Simulation summary

Formula; System; Functional; Remark; Energy of the +3/+2 transition level relative to the valence-band edge of Al₀.₂₅Ga₀.₇₅N [eV]; Energy of the +2/+1 transition level relative to the valence-band edge of Al₀.₂₅Ga₀.₇₅N [eV]
Al₂O₃/Al₀.₂₅Ga₀.₇₅N(0001) interface with a nearby nitrogen vacancy; Al₀.₂₅Ga₀.₇₅N side of interface 2, the N-face (0001̄) of Al₀.₂₅Ga₀.₇₅N facing Al₂O₃, 6.1 Å in, 1 Al and 3 Ga neighbours; HISS; "one site in one model; a metastable level in HSE06; the same calculation in HSE06 missed its lab check"; 1.01; 0.97